Zr4Ti7VMo4 [I4/mmm], middle impurity pair; PBEsol; density of states N(E) averaged over approximately EF ± 0.4 eV 1.396 states/eV per atom; pair association energy (negative favors association) 0.006 eV
GeBi2Te4 [R-3m], Mg(Ge) defect, 1 in every 4 substituted; ωB97X; calculated largest energy gap near the Fermi level 4.774 eV; calculated electronic gap between occupied and empty levels 4.774 eV; vs expt.: undoped GeBi2Te4 (R-3m): band gap 0.18 eV
ordered ZrSe0.25S0.75 [C2]; HSE03; R at 589 nm 48.20 %; real refractive index (589 nm) 3.261; extinction coefficient k at 589 nm 2.651; real refractive index (193 nm) 2.404; extinction coefficient k at 193 nm 1.744
La6AlTe2 [P-62m], (10-10) surface, 14.9 Å film; r2SCAN; mean NN distance 3.223 angstrom; slab thickness d between the centres of the outermost atoms 13.09 angstrom; shortest nearest-neighbor distance 3.089 angstrom
bct indium, Bi(In) defect, 1 in every 32 substituted; PBEsol; density of states N(E) averaged over approximately EF ± 0.4 eV 0.412 states/eV per atom
(100) YRu2CP surface [Cmcm], 7.5 Å thick film; r2SCAN; γ_surf 2.2 J/m^2
(110) Nb5Mo4Co surface [P4/mmm], 9.0 Å thick film; r2SCAN; magnetic moment per atom 0.2 μB per atom
ordered Rb0.6Li0.4I [Immm]; PET-OMAD-S (machine-learned potential); shear modulus (VRH average) 7.00 GPa; polycrystalline Young's modulus (Hill) 17.92 GPa; Hill-averaged Poisson ratio 0.280; vL (polycrystal) 2.368 km/s; isotropic aggregate VS 1.310 km/s; Debye characteristic temperature from elastic data 130.6 K
(100) Sc3BiTe2 surface [I4/mmm], 8.3 Å thick film; HSE06; density of states N(E) averaged over approximately EF ± 0.2 eV 0.584 states/eV per atom
YNpH4 [P4/mmm]; PBEsol; cell volume per atom 11 A^3/atom
AuCr4GaS8 [F-43m], neutral Cr vacancy, 28-atom cell; r2SCAN+rVV10 (remark: not the ground state); total spin magnetic moment of the cell 18 μ_B; max. atomic spin moment ms 2.858 μ_B
CaTlSbCl6 [P312]; HSE06; calculated largest energy gap near the Fermi level 3.889 eV; calculated electronic gap between occupied and empty levels 3.889 eV
Cs3RbHg2Sn2 [Pm]; r2SCAN; calculated largest energy gap near the Fermi level 0.547 eV; calculated electronic gap between occupied and empty levels 0.547 eV
Fe2Pt [I41/amd]; r2SCAN; magnetic moment per atom 2.1 μB per atom
(110) AgCu5Zn4 surface [P4/mmm], 6.2 Å thick film; PBEsol (remark: doubtful: the cells may differ in a second way, such as a distortion that only some of them made, so their differences needn't come from the stated change); γ_surf 1.3 J/m^2
LaLuSc2Se6 [P3m1], La(Sc)^0 defect (site 1 of 2), periodic cell with 30 atoms; PBEsol; average outward relaxation of the first-neighbor shell around the defect 0.160 angstrom; maximum displacement of a host atom from its unrelaxed position 0.234 angstrom
VFe2Pb3 [Cmmm]; PET-OMat-S (machine-learned potential); K0 56 GPa
ScNb2B6 [P-31m], V(B)^0 defect, relative to the pure elements, supercell of 54 atoms; r2SCAN; defect formation enthalpy ΔHf 1.7 eV
Ba2CaAu3Sn4 [P-4m2], Ba(i)^0 defect, periodic cell with 30 atoms; r2SCAN; density of states N(E) averaged over approximately EF ± 0.4 eV 0.384 states/eV per atom
(010) Sn3Ge2Si surface [Cm], 4.3 Å slab, dangling bonds saturated with H; HSE06 (remark: doubtful: this k-mesh is coarse for a metal); conduction band minimum below the vacuum level 2.9 eV
IrS2O8 [C2/m]; r2SCAN+D3(BJ); max. atomic spin moment ms 0.501 μ_B
PtPdNi6 [P4/mmm], In(Pd) defect, 1 in every 4 substituted; optPBE-vdW (remark: doubtful: it includes the strain energy of another functional's geometry); substitution energy -0.2 eV
BaWO4 (barium tungstate) [P21/m], (001) face, 21.8 Å thick film; SOGGA (remark: doubtful: the result may owe much to the strain of another method's geometry); E_vac − E_VBM 5.8 eV
InGa2Al3SbP5 [R3]; PBEsol; average electron effective mass 0.13 m_0
HfMn2Pt9 [P4/mmm]; PBEsol+DMFT; largest paramagnetic-state d-shell local moment at long times 3.999 μ_B; largest equal-time local magnetic moment of any d shell 4.096 μ_B
SnTe2 (tin ditelluride) [P-3m1], (0001) face, 11.4 Å thick film; HISS; calculated energy band gap 0.0 eV
Hf2VSnSe8 [P2/m]; HSE06+D3(BJ) (remark: not the ground state; doubtful: it includes the strain energy of another functional's geometry); enthalpy of formation -1.0 eV per atom
Fe2CoPt3, (010) film, about 11 Å thick ({110} on the underlying tetragonal axes), with Ru for the outermost Fe; PBEsol; density of states N(E) averaged over approximately EF ± 0.2 eV 1.241 states/eV per atom; spin polarization near EF -29.84 %; max. atomic spin moment ms 2.954 μ_B
HfNbCN [P3m1], Mo(Hf) defect (next to 6 N), with 25% molybdenum; r2SCAN+SOC; density of states N(E) averaged over approximately EF ± 0.4 eV 0.384 states/eV per atom
Co3Ag2Al [C2/m]; WC; magnetic moment per atom 0.8 μB per atom
(110) Ti4Nb4Ir surface [I4/mmm], 13.6 Å thick film; HSE06; density of states N(E) averaged over approximately EF ± 0.2 eV 0.996 states/eV per atom
(100) SrAuGa2Sn surface [Imm2], 8.7 Å thick film; r2SCAN; work function Φ 3.9 eV